| Crystal | Symmetry | Method | Result | lab value |
|---|---|---|---|---|
| indium(II) telluride (InTe) | R3m | r2SCAN+rVV10 | electron effective mass 0.27 m₀ | InTe (tetragonal, I4/mcm): electron mass = 0.09 m_e |
| Ti2WSi6 | C222 | r²SCAN | unscreened Drude plasma energy 3.73 eV; lowest unscreened intraband plasma energy over electric-field directions 3.54 eV; lowest plasmon frequency 20.53 eV; opaque-surface solar absorptance α_sol 50 %; T_vis of a 10 nm film 22 %; bandwidth of hyperbolic dispersion 0.00 eV | - |